First-principles data

Compound	Space group	Method	Result
YTiRh2	P4/mmm	r2SCAN meta-GGA	ρλ product along the least favorable axis 14.5 ×10⁻¹⁶ Ω m²
Sr$_5$Si$_4$	C2/m	r2SCAN meta-GGA	ρλ product along the least favorable axis 108 ×10⁻¹⁶ Ω m²
Mg$_2$Ir$_5$SnSi$_2$	P4/mbm	r2SCAN meta-GGA	ρλ product along the least favorable axis 34.7 ×10⁻¹⁶ Ω m²
Y$_2$PtSi	P2$_1$/m	r2SCAN meta-GGA	ρλ product along the least favorable axis 139 ×10⁻¹⁶ Ω m²
CaNi$_3$As$_2$	C2/m	r2SCAN meta-GGA	ρλ product along the least favorable axis 22.8 ×10⁻¹⁶ Ω m²
YGa$_2$Al$_2$	I4/mmm	r2SCAN meta-GGA	ρλ product along the least favorable axis 14.0 ×10⁻¹⁶ Ω m²
Ti$_4$Ni$_2$As$_3$	Amm2	r2SCAN meta-GGA	ρλ product along the least favorable axis 43.4 ×10⁻¹⁶ Ω m²
Y$_3$Sc$_2$S$_7$	C2/m	r2SCAN meta-GGA	ρλ product along the least favorable axis 463 ×10⁻¹⁶ Ω m²
La$_6$RuGa$_2$	P$\bar{6}$2m	r2SCAN meta-GGA	ρλ product along the least favorable axis 26.1 ×10⁻¹⁶ Ω m²
Sc$_2$TiZnO	P4/mmm	r2SCAN meta-GGA	ρλ product along the least favorable axis 30.3 ×10⁻¹⁶ Ω m²
Ba$_5$Au$_2$Sn	I4/mcm	r2SCAN meta-GGA	ρλ product along the least favorable axis 72.0 ×10⁻¹⁶ Ω m²; spin polarization P of the electric current -26 %
Ca2SnBi6	C2/m	r2SCAN+rVV10	ρλ product along the least favorable axis 35.4 ×10⁻¹⁶ Ω m²
Y$_4$Fe$_4$Co$_{12}$B$_3$C	P$\bar{6}$m2	r2SCAN meta-GGA	ρλ product along the least favorable axis 22.8 ×10⁻¹⁶ Ω m²
BaAgZnSb2	I-4m2	r2SCAN+rVV10	ρλ product along the least favorable axis 30.6 ×10⁻¹⁶ Ω m²
Mg4In15Ga	P4/mmm	r2SCAN meta-GGA	ρλ product along the least favorable axis 15.1 ×10⁻¹⁶ Ω m²
TiRh$_2$Cd	P4/mmm	r2SCAN meta-GGA	ρλ product along the least favorable axis 115 ×10⁻¹⁶ Ω m²
Nb$_4$InC$_2$Bi	P$\bar{6}$m2	r2SCAN meta-GGA	ρλ product along the least favorable axis 34.2 ×10⁻¹⁶ Ω m²
ZrAu$_6$Al	C2/m	r2SCAN meta-GGA	ρλ product along the least favorable axis 32.3 ×10⁻¹⁶ Ω m²
Ba2SbAs2	P4/mbm	r2SCAN+rVV10	ρλ product along the least favorable axis 33.8 ×10⁻¹⁶ Ω m²
V$_2$P	P$\bar{6}$2m	r2SCAN meta-GGA	ρλ product along the least favorable axis 65.4 ×10⁻¹⁶ Ω m²
La2PdAu3Ga4	P-4m2	r2SCAN meta-GGA	ρλ product along the least favorable axis 59.6 ×10⁻¹⁶ Ω m²
Zr4AgN2	Cmcm, No. 63	r2SCAN meta-GGA	ρλ product along the least favorable axis 33.3 ×10⁻¹⁶ Ω m²
Pd4Zn3	R-3	r2SCAN meta-GGA	ρλ product along the least favorable axis 15.6 ×10⁻¹⁶ Ω m²
ScRh2Sb	P4/mmm	r2SCAN meta-GGA	ρλ product along the least favorable axis 15.1 ×10⁻¹⁶ Ω m²
Ba$_4$Pt$_5$P$_5$	Cmcm	r2SCAN meta-GGA	ρλ product along the least favorable axis 47.3 ×10⁻¹⁶ Ω m²
ordered BaAg$_2$Sb$_{1.5}$As$_{0.5}$	P$\bar{4}$m2	r2SCAN+rVV10	ρλ product along the least favorable axis 78.2 ×10⁻¹⁶ Ω m²
Sc$_3$In$_3$TiSe$_8$	R$\bar{3}$m	r2SCAN+rVV10	ρλ product along the least favorable axis 207 ×10⁻¹⁶ Ω m²
YPd$_4$GaAl$_2$	R$\bar{3}$m	r2SCAN meta-GGA	ρλ product along the least favorable axis 20.0 ×10⁻¹⁶ Ω m²
Y2Pd6B	R-3m	r2SCAN meta-GGA	ρλ product along the least favorable axis 27.0 ×10⁻¹⁶ Ω m²
Sc4SnBiN	Cmcm	r2SCAN meta-GGA	ρλ product along the least favorable axis 43.1 ×10⁻¹⁶ Ω m²; spin polarization P of the electric current 32 %
MgRhPd$_6$	P4/mmm	r2SCAN meta-GGA	ρλ product along the least favorable axis 17.0 ×10⁻¹⁶ Ω m²; spin polarization P of the electric current 15 %
V$_3$S	I$\bar{4}$2m	r2SCAN meta-GGA	ρλ product along the least favorable axis 26.9 ×10⁻¹⁶ Ω m²